Within SevenNet-0 (machine-learned potential), Hg2Cd2SeTe3 (Pm, #6) is found to have an energy of formation of -0.34 eV/atom. niobium phosphide (P-6m2, #187) was studied in revPBE (remark: doubtful: it includes the strain energy of another functional's geometry), where its energy of formation equals -0.98 eV/atom. Within r2SCAN, TaWCo6 (P-6m2) (remark: doubtful: it includes the strain energy of another functional's geometry) is found to have an energy of formation of 0.02 eV/atom. Within LAK, PtRh (R-3m, #166) is found to have an energy of formation of -0.02 eV/atom. Within r2SCAN, HfZrO4 (R-3m) (remark: doubtful: it includes the strain energy of another functional's geometry) is found to have an energy of formation of -3.79 eV/atom. Ga8ScCa (C2/m, #12) was studied in PBEsol, where its energy of formation equals -0.30 eV/atom. Experiment gives Ti2Ni (Fd-3m) a formation enthalpy of -20 kcal/mol (298 K). Within WC, Ti2Ni (Fm-3m, #225) is found to have an energy of formation of 0.08 eV/atom. Within PBE, GeSi3O8 (C2) is found to have an energy of formation of -2.29 eV/atom. Measurements on WSi2 (I4/mmm) find a formation enthalpy of -92.885 kJ/mol. Within r2SCAN, tetragonal WSi2 (I4/mmm) is found to have an energy of formation of -0.30 eV/atom. Within rVV10, ordered Mo0.5W0.5S2 (P-6m2, #187) is found to have an energy of formation of -0.93 eV/atom. Pt4TiBa (F-43m, #216) was studied in PBEsol, where its energy of formation equals -0.34 eV/atom. Within PBE, MoZrPBr (Pmm2, #25) is found to have an energy of formation of -0.59 eV/atom. Within LAK, NbTiO4 (Cmmm) (remark: doubtful: it includes the strain energy of another functional's geometry) is found to have an energy of formation of -3.05 eV/atom. Cd2ZnF2Br4 (Pmmm, #47) was studied in LDA, where its energy of formation equals -1.34 eV/atom. Within rev-vdW-DF2, ordered GeTe0.5S0.5 (P4/mmm, #123) is found to have an energy of formation of -0.17 eV/atom. Within PBE+D3(BJ), Sn2MoTaS8 (Pmm2, #25) is found to have an energy of formation of -0.52 eV/atom.